Simulation summary

- Al10 Mo1 Nb2 Pt2 W1 (Fmm2), under 2.5 GPa: DFT-r2SCAN longest W bond length in the first coordination shell 2.916 Å, (V − V<sub>0</sub>)/V<sub>0</sub> -1.495 %
- Ag1 Mg1 S4 Zn2 (Ama2): PET-OMat-S (machine-learned potential) enthalpy of formation -0.69 eV/atom
- YAg5 (C2/m), on the lattice of ScAg5: DFT-PBEsol electronic DOS in a window of about ±0.2 eV centered on the Fermi energy 0.407 states/eV per atom, isotropic shear modulus μ (Hill approximation) 33.15 GPa, aggregate Young's modulus Y (VRH) 92.01 GPa, ν<sub>VRH</sub> 0.388, aggregate compressional wave velocity V<sub>P</sub> 4.237 km/s, shear sound speed (polycrystalline) 1.813 km/s
- Pd6AuLi (P4/mmm): PET-MAD-S 1.6 (machine-learned potential) (remark: without LO-TO splitting) ω<sub>max</sub>(Γ) 361 1/cm
- Mg2 O3 Zn1 (P-3m1): DFT-r2SCAN enthalpy of formation -2.55 eV/atom
- Cd3 S3 Se4 Sn4 (R3m): MACE-MPA-0 (machine-learned potential) mean atomic volume 24.7 A^3/atom
- Cd2 Pb3 S3 Se2 (Imm2): PET-OMat-S (machine-learned potential) softest optical mode frequency at q = 0 (negative if unstable) -57.93 1/cm
- FeSe (ferrous selenide) (P6<sub>3</sub>/mmc): DFT-PBEsol electronic DOS in a window of about ±0.2 eV centered on the Fermi energy 1.066 states/eV per atom, mean carrier speed at the Fermi energy 2.848 10⁵ m/s, spin polarization near the Fermi level -39.20 %, largest on-site spin moment 2.011 μB
- Cd1 K1 O2 Rb1 (I4mm), -1.5% (001) biaxial strain: PBEsol+D3(BJ) hole eff. mass (directional harmonic avg.) 1.733 m_0, energy relative to the unstrained structure 1.480 meV/atom, ⟨σ<sub>∥</sub>⟩ (tension positive) -0.781 GPa
- Mg1 Pb3 S3 Se1 (R3m), +3% (0001) biaxial strain: TASK strong-absorption onset (α = 10 μm⁻¹) 3.059 eV, 589 nm reflectivity 28.31 %, refractive index n (λ = 589 nm) 3.274, optical constant k at λ = 589 nm 0.038, refractive index n (λ = 193 nm) 1.113, optical constant k at λ = 193 nm 1.797
- Ca2 Cr1 O6 V1 (C2/m): MACE-MPA-0+D3(BJ) (machine-learned potential) softest optical mode frequency at q = 0 (negative if unstable) 77.54 1/cm
- Al2 O6 Pt1 Sn1 (R3): DFT-HSE06 mean atomic volume 10.3 A^3/atom